Computed values

Q: What does r2SCAN molecular dynamics give for the recoil ejection of HfBr from the surface of monoclinic HfO2(-111), initially bare, with 0.8 HBr per nm² added (HfBr incl. shared ligands, outward surface-normal kick, 6 Hf-O, 2 Br-Hf surface bonds, Hf 2.03 Å below the top atom, 1.31 nm² cell, 0 K) (remark: not checked against measurements; it probably comes clear as an ion, and the cost of making it neutral is counted)?
A: The kinetic energy left in the outward centre-of-mass motion of HfBrO2 once free of the surface, estimated for a recoil of 22.89 eV is 0.89 eV.